- ZrAg/6H-SiC(0001) interface: r2SCAN with HSE06 band edges (remark: this method failed its lab check) n-type barrier height 1.13 eV, p-type barrier height 1.78 eV
- film of Mo(100) on rhombohedral GeTe(11-20): r2SCAN+rVV10 with HSE06 band edges (remark: this method failed a lab check: a barrier's change between two metals on one substrate) n-type barrier height 0.70 eV
- CuGa2 on InAlP2(001): r2SCAN with HSE06 band edges (remark: this method failed its lab check) n-type barrier height 1.19 eV, p-type barrier height 1.04 eV
- single-layer SnO on a Ru(10-10) electrode: r2SCAN+rVV10 with HSE06 band edges (remark: the sheet didn't stay whole; this method failed a lab check: a barrier's change between two contacts, against spectra) n-type barrier height 2.243 eV, p-type barrier height 1.746 eV
- Rh2Sn/AlGaN2(000-1) interface: r2SCAN with HSE06 band edges (remark: this method failed its lab check) n-type barrier height 2.47 eV, p-type barrier height 1.71 eV
- film of Ba3SnO(111) on Cu2HgSiSe4(010): r2SCAN+rVV10 with HSE06 band edges (remark: this method failed a lab check: a barrier's change between two metals on one substrate) n-type barrier height 0.13 eV, p-type barrier height 0.91 eV
- ScNi2/O-terminated diamond(110) interface: r2SCAN with HSE06 band edges (remark: this method failed its lab check) n-type barrier height 3.27 eV, p-type barrier height 2.03 eV
- TiTe/β-Ga2O3(001) interface: r2SCAN with HSE06 band edges (remark: this method failed its lab check) n-type barrier height -0.07 eV, p-type barrier height 4.26 eV
- film of LuPd(100) on ZrGeO4(001): r2SCAN+rVV10 with HSE06 band edges (remark: this method failed a lab check: a barrier's change between two metals on one substrate) n-type barrier height 0.63 eV, p-type barrier height 5.19 eV
- Bi in place of Ge or Si at the interface of CoSi2(001) on Si0.5Ge0.5(001), 1.62×10¹⁴ per cm²: r2SCAN meta-GGA (remark: a lone dopant may differ; an idealized interface; this method failed its lab check) electron barrier height 0.29 eV, p-type Schottky barrier height 0.31 eV
- film of Nb3Ge(100) on MgSiAs2(001): r2SCAN+rVV10 with HSE06 band edges (remark: this method failed a lab check: a barrier's change between two metals on one substrate) n-type barrier height 0.55 eV, p-type barrier height 1.20 eV
- CuSe2/Ge(110) interface: r2SCAN with HSE06 band edges (remark: this method failed its lab check) n-type barrier height 0.51 eV, p-type barrier height 0.14 eV
- Sc5Si3/Ge(001) interface: r2SCAN with HSE06 band edges n-type barrier height 0.38 eV, p-type barrier height 0.28 eV
- film of hexagonal La(0001) on Cs2PtC2(10-10): r2SCAN+rVV10 with HSE06 band edges (remark: this method failed a lab check: a barrier's change between two metals on one substrate) n-type barrier height 1.04 eV, p-type barrier height 0.48 eV
- film of NdGa2(0001) on GaP(110): r2SCAN+rVV10 with HSE06 band edges (remark: this method failed a lab check: a barrier's change between two metals on one substrate; 4f levels left out) n-type barrier height 1.70 eV, p-type barrier height 0.51 eV
- Os(0001) on BeO(11−20) (wurtzite structure): r2SCAN+rVV10 with HSE06 band edges n-type barrier height 5.34 eV
- film of ZrIr3(100) on Ca4P2O(001): r2SCAN+rVV10 with HSE06 band edges (remark: this method failed a lab check: a barrier's change between two metals on one substrate) n-type barrier height 0.25 eV, p-type barrier height 1.78 eV
- LaS/Si(110) interface: r2SCAN with HSE06 band edges (remark: this method failed its lab check) n-type barrier height 0.84 eV, p-type barrier height 0.28 eV
- Ti3Ga/InP(110) interface: r2SCAN with HSE06 band edges (remark: this method failed its lab check) n-type barrier height 0.33 eV, p-type barrier height 1.01 eV
- VAu2/GaN(0001) interface: r2SCAN with HSE06 band edges (remark: this method failed its lab check) n-type barrier height 0.21 eV, p-type barrier height 2.94 eV
- Fm-3m Pd(111) on R-3c InF3(0001): r2SCAN+rVV10 with HSE06 band edges (remark: this method failed a lab check: a barrier's change between two metals on one substrate) n-type barrier height 1.75 eV, p-type barrier height 4.69 eV
- Pm-3m ScPt3(100) on Pmc21 InGaN2(100) [wurtzite (11-20)]: r2SCAN+rVV10 with HSE06 band edges (remark: this method failed a lab check: a barrier's change between two metals on one substrate) n-type barrier height 0.57 eV, p-type barrier height 1.03 eV
- TaPd2 on BeTe(001): r2SCAN with HSE06 band edges (remark: this method failed its lab check) n-type barrier height 1.89 eV, p-type barrier height 0.52 eV
- Ti3AlC2 on AlGaAs2(001): r2SCAN with HSE06 band edges (remark: this method failed its lab check) n-type barrier height 0.72 eV, p-type barrier height 1.02 eV